{"formula": "Ag2B2SSe3", "sg": "C2", "xc": "DFT-PBEsol", "low-frequency dielectric constant": 11}
{"formula": "Rb2PdH4", "sg": "I4/mmm", "xc": "DFT-PBEsol", "low-frequency dielectric constant": 6}
{"formula": "SnGe2SiO8", "sg": "P2/m", "xc": "DFT-PBEsol", "low-frequency dielectric constant": 13}
{"formula": "RbKCu2H4", "sg": "F-43m", "xc": "DFT-PBEsol", "remark": "doubtful: the cell's symmetry or starting geometry may have kept it from a lower structure", "low-frequency dielectric constant": 12}
{"formula": "LiAgSO4", "sg": "I-4", "xc": "DFT-PBEsol", "low-frequency dielectric constant": 6}
{"formula": "Mg2Al3GaO8", "sg": "Cm", "xc": "DFT (r2SCAN)", "low-frequency dielectric constant": 9}
{"formula": "Sc2In3AlN6", "sg": "P31m", "xc": "DFT-PBEsol", "low-frequency dielectric constant": 12}
{"formula": "NaLi3O4", "sg": "Cm", "xc": "DFT-PBEsol", "low-frequency dielectric constant": 10}
{"formula": "BaSrW2O8", "sg": "I-4", "xc": "DFT-PBEsol", "low-frequency dielectric constant": 9}
{"formula": "MgZn3Ge2O8", "sg": "R-3m", "xc": "DFT-PBEsol", "low-frequency dielectric constant": 12}
{"formula": "Sr2SnTiO6", "sg": "Fm-3m", "xc": "DFT-PBEsol", "low-frequency dielectric constant": 49}
{"formula": "Ge2SnN4", "sg": "R3m", "xc": "DFT-PBEsol", "remark": "doubtful", "low-frequency dielectric constant": 18}
{"formula": "Cd4S2TeSe", "sg": "I-4", "xc": "DFT-PBEsol", "remark": "doubtful", "low-frequency dielectric constant": 11}
{"formula": "CaMgS2", "sg": "Cmcm", "xc": "SG4", "low-frequency dielectric constant": 20}
{"formula": "Zr4Rh4SbAs3", "sg": "P-43m", "xc": "GAM", "remark": "doubtful", "low-frequency dielectric constant": 24}
{"formula": "Mg2AlGa3O8", "sg": "R-3m", "xc": "DFT-PBEsol", "low-frequency dielectric constant": 10}